A (104)-oriented surface of intermetallic Fe$_{3}$CoAl$_{4}$ (P4/mmm) was studied in the study of adsorption in BEEF-vdW (on RPBE's structures), where its spread of the adsorption energy of H over BEEF-vdW's ensemble equals 0.06 eV, its spread of the adsorption energy of S over BEEF-vdW's ensemble equals 0.15 eV and its spread of the adsorption energy of H less that of S over BEEF-vdW's ensemble equals 0.12 eV. Within the study of adsorption in BEEF-vdW (on RPBE's structures), a (11-20)-oriented surface of intermetallic Co$_{2}$Al (P-3m1) is found to have a spread of the adsorption energy of H over BEEF-vdW's ensemble of 0.07 eV, a spread of the adsorption energy of CO over BEEF-vdW's ensemble of 0.12 eV and a spread of the adsorption energy of H less that of CO over BEEF-vdW's ensemble of 0.07 eV. Within the study of adsorption in BEEF-vdW (on RPBE's structures), a (0001)-oriented surface of intermetallic HfTaBe$_{4}$ (P6/mmm) is found to have a spread of the adsorption energy of H over BEEF-vdW's ensemble of 0.10 eV. A (301)-oriented surface of intermetallic PdPt$_{8}$ (I4/mmm) was studied in the study of adsorption in BEEF-vdW (on RPBE's structures), where its spread of the adsorption energy of H over BEEF-vdW's ensemble equals 0.09 eV, its spread of the adsorption energy of S over BEEF-vdW's ensemble equals 0.30 eV and its spread of the adsorption energy of H less that of S over BEEF-vdW's ensemble equals 0.23 eV. A (001)-oriented surface of intermetallic Ca$_{3}$Ni$_{3}$Ga$_{8}$ (Immm) (slab: large) was studied in the study of adsorption in BEEF-vdW (on RPBE's structures), where its spread of the adsorption energy of H over BEEF-vdW's ensemble equals 0.05 eV, its spread of the adsorption energy of CO over BEEF-vdW's ensemble equals 0.15 eV and its spread of the adsorption energy of H less that of CO over BEEF-vdW's ensemble equals 0.15 eV. Within the study of adsorption in BEEF-vdW (on RPBE's structures), the (110) surface of Cu3AsSe4 (P-43m) is found to have a spread of the adsorption energy of H over BEEF-vdW's ensemble of 0.10 eV, a spread of the adsorption energy of CO over BEEF-vdW's ensemble of 0.14 eV and a spread of the adsorption energy of H less that of CO over BEEF-vdW's ensemble of 0.16 eV. The (110) surface of ScCoNiSn (F-43m) was studied in the study of adsorption in BEEF-vdW (on RPBE's structures), where its spread of the adsorption energy of H over BEEF-vdW's ensemble equals 0.07 eV, its spread of the adsorption energy of CH3 over BEEF-vdW's ensemble equals 0.13 eV and its spread of the adsorption energy of H less that of CH3 over BEEF-vdW's ensemble equals 0.07 eV. A (10-10)-oriented surface of intermetallic Au$_{2}$CdBi (P-6m2) was studied in the study of adsorption in BEEF-vdW (on RPBE's structures), where its spread of the adsorption energy of H over BEEF-vdW's ensemble equals 0.10 eV, its spread of the adsorption energy of CO over BEEF-vdW's ensemble equals 0.07 eV and its spread of the adsorption energy of H less that of CO over BEEF-vdW's ensemble equals 0.08 eV. Within the study of adsorption in BEEF-vdW (on RPBE's structures), a (111)-oriented surface of L12 hafnium trialuminide (Pm-3m) (slab: large) is found to have a spread of the adsorption energy of H over BEEF-vdW's ensemble of 0.06 eV. Within the study of adsorption in BEEF-vdW (on RPBE's structures), a (01-11)-oriented surface of intermetallic W$_{2}$Al (P-3m1) (slab: large) is found to have a spread of the adsorption energy of H over BEEF-vdW's ensemble of 0.07 eV. Within the study of adsorption in BEEF-vdW (on RPBE's structures), a (221)-oriented surface of intermetallic Li$_{3}$Pd$_{5}$ (Cmmm) is found to have a spread of the adsorption energy of H over BEEF-vdW's ensemble of 0.11 eV, a spread of the adsorption energy of S over BEEF-vdW's ensemble of 0.20 eV and a spread of the adsorption energy of H less that of S over BEEF-vdW's ensemble of 0.15 eV. Within the study of adsorption in BEEF-vdW (on RPBE's structures), a (001)-oriented surface of barium aluminum silicide (Ba$_{3}$Al$_{2}$Si$_{2}$) (Immm) is found to have a spread of the adsorption energy of H over BEEF-vdW's ensemble of 0.19 eV, a spread of the adsorption energy of S over BEEF-vdW's ensemble of 0.18 eV and a spread of the adsorption energy of H less that of S over BEEF-vdW's ensemble of 0.13 eV.